Calculated properties

When a complex of a fluorine substitutional on oxygen and a strontium substitutional on zirconium (FO–SrZr) in m-ZrO2 (charge 0, spin 1/2, on the O site with 3 Zr at a mean 2.09 Å, about C1 symmetry, nucleus: Zr with 7 O at 2.03 to 2.44 Å, 2.05 Å from the atom with the most spin) is calculated with PBEsol on HSE06 geometries (remark: this charge is never the stable one), the ⁹¹Zr quadrupole coupling constant C_Q is 29.7 MHz and the ∫(ρ↑ − ρ↓) dV over the atom's Voronoi cell is -0.012 electrons.

We ran one-shot HSE06 on r²SCAN+rVV10 orbitals and geometries on an unsupported (100) nanosheet comprising 8 cationic layers of t-Hf0.5Zr0.5O2 (P42/nmc) (indexed on a 3.6 × 3.6 × 5.2 Å cell, Hf and Zr in alternate planes, with 1 HF taken up on each face per 37 Å² cell) (remark: not checked against measurements; it may have no barrier to the lower form; sensitive to the arrangement of H; only metastable; the k-mesh can miss a band edge) and found that its electron affinity from the bulk CBM, averaged over both surfaces is 2.33 eV.

We ran PBEsol ΔSCF on r²SCAN+rVV10 geometries on a Zn atom (in C6H18SbSi2Zn; bonded to Sb, and to O of the surface) of the adsorbed product of the step O-ZnCl* + Sb(SiMe3)3 → O-Zn(Sb(SiMe3)2)* + SiMe3Cl (earlier: ZnCl2 binds at O-H and loses Cl as HCl) on SiO2(101) (α-cristobalite, single SiOH: 4.9 nm⁻²) (coverage 0.61 per nm²) (remark: its lab check passed, but had no case like this; its calibration, in a metal, may not carry over; the product may have lower forms; less sure, as electrons probably drifted into a level that the hole pulls down) and found that its Zn 2p3/2 BE (vs. E_vac of the adsorbate-free surface, one-point calibration to experiment) is 1027.75 eV.

We ran transition-state theory with Eckart tunneling on PBE0-D3(BJ)//ωB97X-D3(BJ) on the ligand-exchange pathway from HfI4 + SiH(CH3)3 to HfHI3 + SiI(CH3)3 in the gas phase (remark: not checked against measurements) and found that its log₁₀ of the rate coefficient in cm³ molecule⁻¹ s⁻¹ at 100 °C in the high-pressure limit is -26.4, its log₁₀ of the rate coefficient in cm³ molecule⁻¹ s⁻¹ at 200 °C in the high-pressure limit is -24.0, its log₁₀ of the rate coefficient in cm³ molecule⁻¹ s⁻¹ at 300 °C in the high-pressure limit is -22.4 and its log₁₀ of the rate coefficient in cm³ molecule⁻¹ s⁻¹ at 400 °C in the high-pressure limit is -21.2.

We ran HSE06 on r²SCAN geometries on an O atom (bonded to 3 Ga; 3.18 Å from the defect) at interstitial H (charge +1; as a hydroxyl; nearest metals Ga at 2.4 Å, Zn at 2.5 Å, Ga at 3.0 Å, Ga at 3.1 Å and Ga at 3.2 Å) in amorphous Ga-Zn-O with Ga:Zn = 5:1 (remark: such values missed their lab check; a learned potential made the glass) and found that its oxygen-17 quadrupolar coupling C_Q is 5.62 MHz.

We ran r²SCAN on wurtzite AlN with Be on 12.5% of the cation sites and Sn on 12.5% of the cation sites (stress-free, one quasi-random Al36Be6Sn6N48 cell, lowest unconstrained path found for polarization reversal in 48 formula units) (remark: not checked against measurements) and found that its energy barrier to polarisation reversal, ΔE_b is 68.7 meV per formula unit.

When the etch step (*Si)(*SiH)2SiF + HF(g) + NH3(g) → (*SiH)2SiF2 + *SiH + NH3(g) (HF breaking the Si-Si back bond, with NH3 as the proton's relay) on slab of Si(110) whose top-layer atoms are each capped with one H (1.25 nm² cell) is calculated with transition-state theory on HSE06-D3(BJ)//r²SCAN+rVV10 (remark: r2SCAN+rVV10 missed its lab check on barriers; the saddle may be that of another motion; this method's largest rise lies between other states), the log10 of the rate constant in s⁻¹ for reaction from the adsorbed state at 25 °C is -9.8, the log10 of the rate constant in s⁻¹ for reaction from the adsorbed state at 250 °C is -1.0 and the log10 of the rate constant in s⁻¹ for reaction from the adsorbed state at 600 °C is 3.6.

When F on O's site next to Si on Y's site in cubic Y2O3 (space group Ia-3) (charge +2, on the Y site with 6 O at 2.25 to 2.33 Å, atom: O with 1 Si at 1.69 Å and 3 Y at 2.42 to 2.54 Å, 1.7 Å from the defect) is calculated with r²SCAN, the ground-state q_Bader(O) is -1.58 e and the change in O Bader charge relative to the perfect crystal is -0.11 e.

We ran LC-ωPBE-D3(BJ)/SMD//B3LYP-D4 on the aqueous cleavage of the Si-N bond of Si(OSiH3)3-NHSiH3 (a cluster model of silicon oxynitride) by H2PO4⁻ (3 further explicit waters, etchant at 1 mol/L, associative path) (remark: this method missed its lab check) and found that its relative free energy of the product complex (PC) at 25 °C, with the sum of the isolated reactants set to zero is -11.8 kJ mol⁻¹.

When CHCCHCHC(ads) → CCHCHC(ads) + CH(ads) on Ni2Al3(10-11) with Al termination is calculated with rev-vdW-DF2 (remark: not checked against measurements), the reaction energy for separately adsorbed reactants and products is -0.62 eV.

When a Zn atom (bonded to 5 O at 1.93 to 2.24 Å) in amorphous In-Zn-O with In:Zn = 2:1 (defect-free, quenched sample 7) is calculated with r²SCAN with semicore states (remark: such values missed their lab check; a learned potential made the glass), the C_Q (e²qQ/h) of ⁶⁷Zn is -21.1 MHz.

When diffusion of interstitial beryllium in GaP (path: the lowest for long-range travel, charge +2) is calculated with r²SCAN (remark: not checked against measurements), the ΔP_min, lowest principal value of the transition-state elastic dipole tensor less the orientational average of the ground-state one (P > 0 for expansion) is -2.3 eV, the intermediate principal value of the saddle-point elastic dipole tensor relative to the orientation-averaged ground state (positive = expansive) is -2.2 eV and the maximum eigenvalue of the elastic dipole difference P_saddle − ⟨P_gs⟩, with ⟨ ⟩ the average over orientations (positive = expansive) is 2.9 eV.